First-principles data

| Crystal | Space group | Case | Method | Remark | Result |
|---|---|---|---|---|---|
| CaMnWO₆ | P312, trigonal | - | HSE | - | net moment 0.33 μB per atom |
| In3GaTe2Se2 | R3m | +2.4% biaxial strain in the (0001) plane | PBEsol+D3(BJ) | - | calculated band gap 0.18 eV |
| MoSi₄C₅ | R3m, rhombohedral | +1% biaxial strain in the (0001) plane, other dimensions held | r²SCAN | - | calculated band gap 0.00 eV |
| C₉H₅N | P1̄, triclinic | +0.75% biaxial strain in the (001) plane | HLE16 | doubtful | hole mass (harmonic mean over directions) 4.899 m_e |